r²SCAN+rVV10 predicts that Fm-3m ZrC(100) on I4/mcm Zr2Si(001) has a work of separation of 3.37 J/m², a shortest distance across of 2.31 Å and a contact potential of 0.0385 eV.
r²SCAN+rVV10 predicts that a film of cubic GaP(110) on fergusonite PrNbO4(010) has a work of separation of 0.633 J/m², a shortest distance across of 2.03 Å and an interface dipole of 1.05 eV.
r²SCAN+rVV10 gives a film of cubic PrN(100) on cubic BaSnO3(100) a work of separation of 1.57 J/m², a shortest distance across of 2.41 Å and an interface dipole of -1.18 eV.
r²SCAN+rVV10 gives I-42d CuInSe2(101) on Fm-3m Li2S(111), fit 2 a work of separation of 0.317 J/m², a shortest distance across of 2.22 Å and an interface dipole of 1.43 eV.
r²SCAN+rVV10 gives Pca21 HfO2(100) on I4/mmm Ba4As2O(001) a work of separation of 1.08 J/m², a shortest distance across of 2.64 Å and an interface dipole of 1.95 eV.
r²SCAN+rVV10 gives a film of hexagonal Ho(10-10) on orthorhombic Ta3S2(010) a work of separation of 2.26 J/m², a shortest distance across of 2.62 Å and a contact potential of -1.43 eV.
r²SCAN+rVV10 predicts that a film of monoclinic ZnWO4(110) on cubic BaSnO3(110) has a work of separation of 1.49 J/m², a shortest distance across of 1.84 Å and an interface dipole of 1.72 eV.
r²SCAN+rVV10 gives a film of tetragonal TiAl(110) on β-ZrMo2O8(001) (remark: this method failed a lab check: work of separation) a work of separation of 2.58 J/m².
r²SCAN+rVV10 predicts that a film of hexagonal WB2(0001) on orthorhombic Sr3Sn2O7(001) (remark: this method failed a lab check: work of separation) has a work of separation of 2.80 J/m².
r²SCAN+rVV10 gives a film of rock-salt KI(100) on orthorhombic TlI(001) a work of separation of 0.236 J/m², a shortest distance across of 3.46 Å and an interface dipole of -0.500 eV.
r²SCAN+rVV10 gives a film of tetragonal Cu2ZnGeSe4(001) on orthorhombic SrZrO3(010) a work of separation of 0.892 J/m², a shortest distance across of 1.92 Å and an interface dipole of 0.309 eV.
r²SCAN+rVV10 gives P6222 TaGe2(0001) on Pnma PdSi(101) a work of separation of 2.62 J/m², a shortest distance across of 2.43 Å and a contact potential of -0.356 eV.
r²SCAN+rVV10 gives a film of fcc Al(100) on tetragonal SrMoO4(001) (remark: this method failed a lab check: work of separation) a work of separation of 0.908 J/m².
r²SCAN+rVV10 predicts that a film of palmierite-type Sr3V2O8(01-15) on monoclinic Ca3V2O8(11-2) has a work of separation of 1.64 J/m², a shortest distance across of 2.32 Å and an interface dipole of -0.243 eV.
r²SCAN+rVV10 predicts that a film of orthorhombic Sb2Se3(100) on tetragonal MgSiAs2(101) has a work of separation of 0.396 J/m², a shortest distance across of 2.40 Å and an interface dipole of -0.428 eV.
r²SCAN+rVV10 gives a film of body-centered tetragonal In(001) on orthorhombic RuB2(110), lattice match 3 a work of separation of 1.87 J/m², a shortest distance across of 2.34 Å and a contact potential of -1.29 eV.
r²SCAN+rVV10 gives the interface between Na(110) and LiF(001) (remark: this method failed a lab check: a work of adhesion's change between two substrates) a work of separation of 0.110 J/m², a work of adhesion (at most twice the metal's surface energy) of 0.115 J/m² and a contact angle of 124 degrees.
r²SCAN+rVV10 gives a film of fcc Pt(100) on rhombohedral AlF3(11-20), lattice match 3 (remark: this method failed a lab check: work of separation) a work of separation of 0.298 J/m².
r²SCAN+rVV10 gives a film of tetragonal RbN3(112) on hexagonal SrCuAs(10-12) a work of separation of 0.723 J/m², a shortest distance across of 2.25 Å and an interface dipole of -1.75 eV.
r²SCAN+rVV10 gives a film of trigonal BaMg2P2(10-11) on tetragonal AgGaSe2(110) a work of separation of 0.603 J/m², a shortest distance across of 2.36 Å and an interface dipole of -1.86 eV.
r²SCAN+rVV10 predicts that a film of trigonal La2O3(0001) on tetragonal TeO2(110) has a work of separation of 0.526 J/m², a shortest distance across of 2.28 Å and an interface dipole of 0.0811 eV.
r²SCAN+rVV10 gives a film of cubic RbI(100) on cubic InP(100), lattice match 2 a work of separation of 0.298 J/m², a shortest distance across of 3.11 Å and an interface dipole of -1.13 eV.
r²SCAN+rVV10 predicts that a film of rhombohedral SrCN2(01-12) on cubic InSb(110) has a work of separation of 0.367 J/m², a shortest distance across of 2.28 Å and an interface dipole of -0.813 eV.
r²SCAN+rVV10 gives a film of trigonal La2O2Se(01-11) on hexagonal LaSeF(10-10) a work of separation of 0.600 J/m², a shortest distance across of 2.43 Å and an interface dipole of -0.125 eV.
r²SCAN+rVV10 predicts that Fm-3m NaCl(110) on P42/mnm Bi2MgO6(110) has a work of separation of 0.674 J/m², a shortest distance across of 2.37 Å and an interface dipole of -1.28 eV.
r²SCAN+rVV10 predicts that a film of tetragonal Sm2O2Te(101) on orthorhombic SrZnO2(100) has a work of separation of 1.42 J/m², a shortest distance across of 1.96 Å and an interface dipole of -0.303 eV.
r²SCAN+rVV10 gives a film of orthorhombic Sr2Ta2O7(010) on cubic Si(110), lattice match 3 a work of separation of 0.663 J/m², a shortest distance across of 1.73 Å and an interface dipole of -2.31 eV.
r²SCAN+rVV10 gives a film of hexagonal NbSe2(0001) on trigonal CaZn2As2(0001) (remark: this method failed a lab check: work of separation) a work of separation of 0.558 J/m².
r²SCAN+rVV10 predicts that Pm-3m CoGa(110) on Fm-3m Ag(110) has a work of separation of 2.58 J/m², a shortest distance across of 2.66 Å and a contact potential of 0.800 eV.
r²SCAN+rVV10 predicts that a film of cubic ZnSe(110) on trigonal CaMg2Sb2(0001) has a work of separation of 0.640 J/m², a shortest distance across of 2.55 Å and an interface dipole of 1.04 eV.
r²SCAN+rVV10 gives a film of cubic Ge(110) on cubic BP(110) a work of separation of 2.16 J/m², a shortest distance across of 2.05 Å and an interface dipole of -0.602 eV.
r²SCAN+rVV10 predicts that Pm-3m CuAu3(100) on Cmcm TiSi2(010) has a work of separation of 3.15 J/m², a shortest distance across of 2.35 Å and a contact potential of 0.688 eV.